First-principles data

yttrium niobate (YNbO4) in P21/c, uniaxial [001] strain of -2.4% by revPBE (remark: doubtful: the differences between the cells may be largely numerical noise or rounding) => me* 0.68 m_e
C5Nb6 in C2/m, fixed Mo6C5 cell by LAK => average DOS within approximately ±0.4 eV of the Fermi level 0.311 states/eV per atom
CrFe3O6 in R3 by DFT-PBEsol => max. atomic spin moment ms 3.629 μ_B
Al2AsBi in P3m1 by PBE+D3(BJ) (remark: doubtful) => VRH shear modulus G 27.10 GPa, Hill-averaged Young's modulus 69.58 GPa, second-order elastic constant C11 92.09 GPa, second-order elastic constant C12 41.47 GPa, second-order elastic constant C13 25.29 GPa, second-order elastic constant C33 115.0 GPa